| Compound | Space group | Functional | Remark | Result |
|---|---|---|---|---|
| Os3Sn7 | Im-3m | r2SCAN, for the best-conducting or the mean polarisation | above a zero of ε1 at 1.46 eV that is too damped to count | energy ħω_pl of the lowest plasma resonance (highest-conductivity or mean polarisation) 16.95 eV |
| ZnMgS2 | I-42d | G0W0 with spin-orbit coupling | - | calculated energy gap 4.61 eV |